DFT results

- tetragonal MgCl$_2$ (magnesium chloride) in P4$_2$/mnm: DFT-PBE hole effective mass (harmonic mean over directions) 1.587 mₑ
- Hf2GeO6 in Immm: DFT-PBE (remark: doubtful) hole effective mass (harmonic mean over directions) 1.031 mₑ
- SnO$_2$ (tin dioxide), isolated sheet, ΔL/L$_0$ = +2% along the in-plane direction orthogonal to a shortest lattice vector, other dimensions clamped: vdW-DF2 (remark: doubtful) hole effective mass (harmonic mean over directions) 4.126 mₑ
- Al8P7As in Cm: DFT-r2SCAN hole effective mass (harmonic mean over directions) 0.350 mₑ
- W$_2$MoTe$_2$SSe$_3$, isolated sheet, biaxially strained in plane by +1.5%: DFT-PBEsol (remark: doubtful) hole effective mass (harmonic mean over directions) 0.491 mₑ
- monoclinic YLuSi$_2$O$_7$ in C2: DFT-r2SCAN hole effective mass (harmonic mean over directions) 2.548 mₑ
- tetragonal NaLaTi$_2$O$_6$ (sodium lanthanum titanate) in P4/mmm, in the unit cell of NaLaZr$_2$O$_6$: DFT-PBE (remark: doubtful) hole effective mass (harmonic mean over directions) 1.648 mₑ
- HfTi3O8 in C222, +2.25% uniaxial strain along [100], other dimensions held: DFT-PBEsol (remark: doubtful) hole effective mass (harmonic mean over directions) 2.365 mₑ
- cubic Rb$_2$SbNbO$_6$ in Fm$\bar{3}$m: DFT-PBEsol (remark: doubtful) hole effective mass (harmonic mean over directions) 1.302 mₑ
- 8H-zinc sulfide in P6$_3$mc, (0001) plane strained biaxially by -2%: DFT-PBE hole effective mass (harmonic mean over directions) 0.426 mₑ, strain energy per atom 8.387 meV atom⁻¹, average in-plane stress (σ$_{xx}$ + σ$_{yy}$)/2 (tensile > 0) -3.121 GPa [expt.: unstrained ZnS (phase not stated): hole mass 0.59 m_e]
- Sc2In2GaN5 in R3m, +1.5% biaxial strain in the (0001) plane, other dimensions held: BLYP hole effective mass (harmonic mean over directions) 0.675 mₑ, strain energy per atom 6.806 meV atom⁻¹, average in-plane stress (σ$_{xx}$ + σ$_{yy}$)/2 (tensile > 0) 5.694 GPa
- rhombohedral In$_4$Al$_3$P$_3$As$_4$ in R3m, (0001) plane strained biaxially by -0.5%: DFT-PBEsol hole effective mass (harmonic mean over directions) 0.149 mₑ, strain energy per atom 0.562 meV atom⁻¹, average in-plane stress (σ$_{xx}$ + σ$_{yy}$)/2 (tensile > 0) -0.715 GPa
- Sr2TiSnO6 in Amm2, on the lattice of Ba2TiSnO6: LDA+U (remark: doubtful) hole effective mass (harmonic mean over directions) 1.140 mₑ
- orthorhombic Pb$_2$TiSnO$_6$ in Pmm2, +1.5% biaxial strain in (010), no Poisson relaxation: vdW-DF-cx hole effective mass (harmonic mean over directions) 0.649 mₑ
- tetragonal In$_2$GaAlP$_4$ in P$\bar{4}$m2: DFT-r2SCAN hole effective mass (harmonic mean over directions) 0.244 mₑ
- trigonal Sn$_3$S$_5$Se in P3m1, external pressure of 1.5 GPa: r²SCAN+rVV10 hole effective mass (harmonic mean over directions) 0.584 mₑ
- rhombohedral Ca$_2$ZrTiO$_6$ in R3m: DFT-PBE hole effective mass (harmonic mean over directions) 1.431 mₑ
- tetragonal BaCaW$_2$O$_8$ in I$\bar{4}$, external pressure of 15 GPa: DFT-r2SCAN hole effective mass (harmonic mean over directions) 1.662 mₑ
- In3AlO6 in R3, +1% biaxial strain in the (10-10) plane: DFT (LDA) (remark: doubtful) hole effective mass (harmonic mean over directions) 2.342 mₑ
- hexagonal Sc$_2$GaAlO$_6$ in P$\bar{6}$m2, [1$\bar{1}$00] axis strained by -2.25%, remaining dimensions unchanged: SCAN hole effective mass (harmonic mean over directions) 1.194 mₑ
- tetragonal ordered Cd$_{0.5}$Zn$_{0.5}$Se in P$\bar{4}$m2, (001) plane strained biaxially by +1%: DFT (LDA) hole effective mass (harmonic mean over directions) 0.134 mₑ
- orthorhombic ordered CdS$_{0.8}$Se$_{0.2}$ in Imm2: DFT-PBEsol hole effective mass (harmonic mean over directions) 0.267 mₑ
- monoclinic Li$_2$H$_2$OS in Pm: DFT (LDA) (remark: doubtful) hole effective mass (harmonic mean over directions) 0.680 mₑ
- trigonal HgMg$_2$STe$_2$ in P3m1: DFT-PBE (remark: doubtful: the gap is so narrow that the bands may be inverted) hole effective mass (harmonic mean over directions) 0.137 mₑ
- Li6ZnO4 in P42/nmc: PBEsol+U hole effective mass (harmonic mean over directions) 1.742 mₑ
- zircon-type ZrSiO$_4$, (100) plane strained biaxially by -1.5%: DFT-PBE hole effective mass (harmonic mean over directions) 2.258 mₑ, strain energy per atom 8.266 meV atom⁻¹, average in-plane stress (σ$_{xx}$ + σ$_{yy}$)/2 (tensile > 0) -7.991 GPa
- ordered Sb$_2$S$_{0.5}$Se$_{2.5}$, isolated sheet: DFT-PBEsol (remark: doubtful) hole effective mass (harmonic mean over directions) 0.747 mₑ
- orthorhombic Cd$_3$ZnTe$_2$Se$_2$ in Cmm2, (010) plane strained biaxially by +0.5%: DFT-PBE hole effective mass (harmonic mean over directions) 0.138 mₑ, strain energy per atom 0.244 meV atom⁻¹, average in-plane stress (σ$_{xx}$ + σ$_{yy}$)/2 (tensile > 0) 0.355 GPa
- cubic CdSnGa$_4$O$_8$ in F$\bar{4}$3m: DFT-PBEsol hole effective mass (harmonic mean over directions) 1.128 mₑ
- orthorhombic Ag$_2$GaAlS$_4$ in Aem2: r²SCAN+rVV10 (remark: doubtful) hole effective mass (harmonic mean over directions) 1.056 mₑ
- orthorhombic Li$_5$PS$_4$Cl$_2$ in Amm2, -1.5% uniaxial strain parallel to [010]: DFT-PBE hole effective mass (harmonic mean over directions) 1.364 mₑ, strain energy per atom 0.551 meV atom⁻¹, σ$_{uniaxial}$ (tensile > 0) -0.618 GPa
- trigonal ordered HfS$_{1.75}$Se$_{0.25}$ in P3m1: revPBE hole effective mass (harmonic mean over directions) 0.667 mₑ